ordered Sn0.5Ge0.5Se2 (Pc), neutral germanium self-interstitial (Ge_i), 36-atom supercell, elemental reference states; DFT (PBEsol); formation energy E_f: 0.7 eV
Ga2Al2N3P (R3m), neutral nitrogen-site vacancy (V_N) (site 3 of 3), 32-atom supercell, elemental reference states; MACE-MPA-0 (machine-learned potential); formation energy E_f: 3.7 eV
MgPbSSe (P-6m2), neutral antisite sulfur on the selenium sublattice (S_Se), 32-atom supercell, elemental reference states; optB88-vdW (remark: doubtful: it includes the strain energy of another functional's geometry); formation energy E_f: -0.5 eV
thallium lead zirconium sulfide (Tl2PbZrS4) (C2/c), neutral hydrogen interstitial (H_i), 32-atom supercell, elemental reference states; PET-OMat-S (machine-learned potential); formation energy E_f: 0.9 eV
Sn2Pt3SSe9 (P3m1), neutral selenium-site vacancy (V_Se) (site 3 of 9), 45-atom supercell, elemental reference states; rVV10; formation energy E_f: 1.9 eV
tungsten carbide (W4C3) (I4/mmm), neutral carbon-site vacancy (V_C) (site 2 of 2), C-rich limit, 35-atom supercell; HSE06 hybrid DFT (remark: doubtful: it includes the strain energy of another functional's geometry); formation energy E_f: -0.4 eV
barium scandium zirconium oxide (Ba3ScZr2O9) (P-3m1), neutral oxygen-site vacancy (V_O) (next to 2 Zr), 30-atom supercell, elemental reference states; HSE06 hybrid DFT (remark: doubtful: it includes the strain energy of another functional's geometry); formation energy E_f: -1.1 eV
BaBe2ZnB2O6F2 (P-3), neutral antisite boron on the beryllium sublattice (B_Be), 42-atom supercell, elemental reference states; r2SCAN+rVV10; formation energy E_f: 5.0 eV
YZr5Zn6 (Immm), neutral Zn-on-Zr antisite (site 2 of 3), 24-atom cell, from the pure elements; r2SCAN meta-GGA; formation energy E_f: 1.0 eV
Ti2VAu (P42/mmc), neutral V vacancy, 32-atom cell, from the pure elements; PET-OMat-S (machine-learned potential); formation energy E_f: 2.3 eV
W5Mo7 intermetallic (P2/m), neutral tungsten-site vacancy (V_W) (site 4 of 4), Mo-rich limit, 24-atom supercell; r2SCAN+SOC (remark: doubtful: it includes the strain energy of another functional's geometry); formation energy E_f: 3.4 eV
Ba4SbTe2Br (I4/mmm), neutral Sb-on-Te antisite, 40-atom cell, from the pure elements; DFT (PBEsol); formation energy E_f: 2.1 eV
Cd6HgS3Te4 (R3m), neutral sulfur-site vacancy (V_S) (site 3 of 3), 42-atom supercell, elemental reference states; DFT-LDA (remark: doubtful: it includes the strain energy of another functional's geometry); formation energy E_f: 3.2 eV
ordered Sn0.6Ge0.4Se2 (P-3m1), neutral antisite germanium on the selenium sublattice (Ge_Se) (site 5 of 5), 45-atom supercell, elemental reference states; r2SCAN+rVV10 (remark: doubtful: it relaxed to a cell whose proportions differ from the given one's by over 8%); formation energy E_f: 0.5 eV
Ba4Cu3O6Se (Im-3m), neutral oxygen-site vacancy (V_O), 28-atom supercell, elemental reference states; DFT (PBEsol); formation energy E_f: 2.6 eV
iron bismuth oxide (FeBiO4) (I41md), neutral oxygen-site vacancy (V_O) (2-fold site), 36-atom supercell, elemental reference states; HSE06 hybrid DFT (remark: doubtful: it includes the strain energy of another functional's geometry); formation energy E_f: 4.2 eV
Sr3PtIn3Sn2 intermetallic (P31m), neutral antisite tin on the indium sublattice (Sn_In), 27-atom supercell, elemental reference states; r2SCAN meta-GGA (remark: doubtful); formation energy E_f: 0.1 eV
Cd5ZnSe3Te3 (P3m1), neutral antisite selenium on the tellurium sublattice (Se_Te) (site 1 of 3), 36-atom supercell, elemental reference states; r2SCAN+D3(BJ); formation energy E_f: -0.5 eV
CoCu6Al intermetallic (P4/mmm), neutral aluminum-site vacancy (V_Al), 32-atom supercell, elemental reference states; r2SCAN meta-GGA; formation energy E_f: 1.8 eV
In4AlP2As3 (Cm), neutral indium-site vacancy (V_In) (site 1 of 4), 30-atom supercell, elemental reference states; r2SCAN+rVV10 (remark: doubtful: it includes the strain energy of another functional's geometry); formation energy E_f: 4.4 eV
ordered Si0.5Ge2.5N4 (Pm), neutral antisite silicon on the germanium sublattice (Si_Ge) (site 5 of 5), 28-atom supercell, elemental reference states; HSE06 hybrid DFT (remark: doubtful: it includes the strain energy of another functional's geometry); formation energy E_f: -2.4 eV
VRh2Pt intermetallic (Ama2), neutral rhodium-site vacancy (v_Rh) (next to 4 Pt, 4 Rh and 4 V), 32-atom supercell, elemental reference states; DFT (PBEsol); formation energy E_f: 2.2 eV
rubidium potassium lead iodide (RbKPb2I6) (R3), neutral hydrogen interstitial (H_i), 30-atom supercell, elemental reference states; DFT (PBEsol); formation energy E_f: 2.0 eV
Bi2STeI2, neutral bismuth-site vacancy (V_Bi) (next to 3 I, 2 S and 1 Te) in a sheet, 36-atom supercell, elemental reference states; DFT (PBEsol); formation energy E_f: 2.2 eV